At the OFR2 level, TaMo3Ge4Si4 (Pm) shows a heat of formation of -0.27 eV/atom.
According to MS-PBEl, ScCr2W3 (Cm) (remark: doubtful: it includes the strain energy of another functional's geometry) has a heat of formation of 0.23 eV/atom.
At the HSE06 level, NiAg2Cu4 (I4mm) (remark: doubtful: it includes the strain energy of another functional's geometry) shows a heat of formation of 0.09 eV/atom.
According to MACE-MPA-0 (machine-learned potential), CuAuO2 (P63/mmc) has a heat of formation of -0.45 eV/atom.
At the HSE06 level, K3MgZn2As3O12 (C2) shows a heat of formation of -1.77 eV/atom.
At the HSE06 level, MgHgZn2Se3S (Cm) shows a heat of formation of -0.87 eV/atom.
At the PET-OMAD-S (machine-learned potential) level, Cs2NbI6 (Fm-3m) shows a heat of formation of -1.13 eV/atom.
According to MACE-MPA-0 (machine-learned potential), Ti4Co (I4/m) has a heat of formation of -0.18 eV/atom.
According to PBEsol, Ca4Au5In (P4/mmm) has a heat of formation of -0.65 eV/atom.
According to r²SCAN, CoNiB (Fdd2) (remark: doubtful: it includes the strain energy of another functional's geometry) has a heat of formation of -0.13 eV/atom.
At the PBEsol level, MgPdF6 (R-3) shows a heat of formation of -2.13 eV/atom.
According to vdW-DF3-opt1, Mg2InBi (Pmmn) (remark: doubtful: it includes the strain energy of another functional's geometry) has a heat of formation of -0.10 eV/atom.
At the HSE06+D3(BJ) level, Hf2Ta2Te3SSe4 (Cm) (remark: doubtful: it includes the strain energy of another functional's geometry) shows a heat of formation of -1.00 eV/atom.
According to PBEsol, Pt8Ge (I4/mmm) has a heat of formation of -0.11 eV/atom.
At the MACE-MPA-0+D3(BJ) (machine-learned potential) level, In3GaTeSe3 (Pm) shows a heat of formation of -0.44 eV/atom.
According to PBEsol, K2CdSnS4 (I-42m) has a heat of formation of -0.88 eV/atom.